Calculated properties

Au7 Cu2 in #189, substitutional Hg on the Au site (Hg$_\text{Au}$) (12-fold site), 1 of 21 replaced by BEEF-vdW → DOS within ~0.4 eV of E$_{F}$ 0.303 states/eV per atom
TiCo4Pt in F-43m by DFT (PBEsol) → DOS within ~0.4 eV of E$_{F}$ 1.300 states/eV per atom, spin polarisation of the electronic states near the Fermi level -59.58 %, largest atomic spin magnetic moment 1.478 μB
Pt5 S1 Se9 in #156, neutral Se self-interstitial (Se$_\text{i}$), 45 atoms per supercell by r2SCAN meta-GGA (remark: doubtful) → DOS within ~0.4 eV of E$_{F}$ 0.204 states/eV per atom
Cu1 Ru2 Zn9 in #123, neutral Ru vacancy (V$_\text{Ru}$), 48 atoms per supercell by DFT (PBEsol) → DOS within ~0.4 eV of E$_{F}$ 0.402 states/eV per atom